Calculated properties

At the SevenNet-l3i5 (machine-learned potential) level, NbCrC in P4/nmm shows a mean atomic volume of 11.9 Å3/atom. At the HSE06@PBE level, Bi2Te3 in R-3m shows a calculated bandgap of 0.51 eV. Measurements on Bi2Te3 (R-3m) find a band gap of 0.15 eV (0 K). According to PBE, a film, in (001) orientation, of ZrSiO4 (zirconium(IV) silicate) (thickness ≈ 13 Å, Se substituted for the outermost O) has a valence band maximum below the vacuum level of 4.62 eV. At the PBE level, VNbO4 in #65 shows a net magnetic moment μ of 0.32 μB/atom. At the B3PW91 level, Pb4Te3S in #221 shows a calculated bandgap of 1.02 eV. At the HSE06@PBE level, neutral interstitial Si (Si_i) in beta-trisilicon tetranitride (28 atoms/cell) shows a calculated widest band gap in the vicinity of the Fermi level of 2.116 eV and a calculated HOMO-LUMO energy gap ΔE_HL of 1.881 eV. As measured, undoped Si3N4 (amorphous) has a band gap of 5.0 eV (approximate value). At the PW91 level, the (11-20) surface of MgZnNF in P-6m2 (7.0 Å film) (remark: doubtful: it includes the strain energy of another functional's geometry) shows a surface energy γ of 0.59 J/m2. At the LDA level, an Al2NP(11-20) slab in #156 (t_film = 8.6 Å) shows an electron affinity χ of 4.18 eV.